DFT results

We ran WC on a neutral native F interstitial in CrRb₂F₅ [P4/mmm] (32-atom simulation cell) (remark: doubtful) and found that its net spin moment of the cell is 0.000 μB and its largest spin moment on one atom is 2.451 μB.

When a Cd substitutional on Ge in alpha-quartz GeO₂ [P3₁21] (x_Cd = 11.1%) is calculated with rVV10, the net spin moment of the cell is 2 μB and the largest spin moment on one atom is 0.555 μB.